{"compound": "Co5Al3", "space_group": "Cmmm, #65", "method": "DFT (r2SCAN)", "states at the Fermi level [per eV per atom]": 0.21}
{"compound": "HfZr2IrAu2In3", "space_group": "Amm2, #38", "method": "DFT (r2SCAN)", "states at the Fermi level [per eV per atom]": 0.48}